{"formula": "lead oxide (Pb₃O₄)", "sg": "P2₁/c, No. 14", "case": "lattice fixed to that of Sn₃O₄", "xc": "rVV10", "lowest optical phonon at the zone centre (negative if imaginary) [cm⁻¹]": 54.17}
{"formula": "NaLi₃B₂F₁₀", "sg": "C2/m, No. 12", "xc": "r2SCAN+D3(BJ)", "remark": "doubtful: it includes the strain energy of another functional's geometry", "formation energy [eV/atom]": -3.14}
{"formula": "sodium magnesium tin selenide (Na₂MgSnSe₄)", "sg": "I4̄, No. 82", "case": "pressurized to 0.5 GPa", "xc": "HISS", "theoretical band gap [eV]": 3.09}
{"formula": "W₂Mo₂Se₅Te₃", "sg": "P3m1, No. 156", "xc": "optB88-vdW", "hole mass (harmonic mean over directions) [m_e]": 1.206}
{"formula": "strontium iridium silicide (SrIrSi)", "sg": "P4/nmm, No. 129", "xc": "HSE12s", "volume [Å³/atom]": 24.4}
{"formula": "cobalt aluminum germanide (Co₂AlGe)", "sg": "P4/mmm, No. 123", "xc": "DFT-r2SCAN", "volume [Å³/atom]": 11.5}
{"formula": "K₂S₂O₅", "sg": "P2₁/m, No. 11", "case": "(001) biaxial strain, ε = -2.25%", "xc": "DFT-HSE06", "remark": "without LO-TO splitting", "highest zone-center phonon [cm-1]": 1228}
{"formula": "CuAl₂Se₃I", "sg": "Cm, No. 8", "case": "pressurized to 4 GPa", "xc": "DFT-PBEsol", "remark": "doubtful", "static dielectric constant": 9.0}
{"formula": "strontium palladium oxide (SrPdO₃)", "sg": "C2/m, No. 12", "case": "(010) biaxial strain, ε = +2%", "xc": "DFT (LDA)", "theoretical band gap [eV]": 1.16}
{"formula": "RuPt2Al4", "sg": "R-3m", "case": "+2% uniaxial strain along [0001]", "xc": "DFT-r2SCAN", "lowest optical phonon at the zone centre (negative if imaginary) [cm⁻¹]": 96.41}
{"formula": "Ge₂N₂O", "sg": "Cmc2₁, No. 36", "case": "uniaxial strain ∥ [010]: -2%", "xc": "DFT-r2SCAN", "static dielectric constant": 7.1}
{"formula": "intermetallic Ti₄RhIn", "sg": "P4/mmm, No. 123", "xc": "DFT-PBEsol", "theoretical band gap [eV]": 0.00}
{"formula": "barium strontium ruthenium selenide (Ba₂SrRuSe₆)", "sg": "R3̄, No. 148", "xc": "DFT-r2SCAN", "remark": "doubtful", "formation energy [eV/atom]": -1.27}
{"formula": "SrPtP", "sg": "P-6m2", "xc": "DFT-PBEsol", "density of states within about 0.2 eV of the Fermi level [states/eV per atom]": 0.421, "mean Fermi velocity [10⁵ m/s]": 6.630}
{"formula": "NbHf₂SiC₄", "sg": "P3m1, No. 156", "xc": "DFT-PBEsol", "bulk modulus [GPa]": 174}
{"formula": "molybdenum silicide (MoSi)", "sg": "Cmcm, No. 63", "xc": "DFT (LDA)", "theoretical band gap [eV]": 0.00}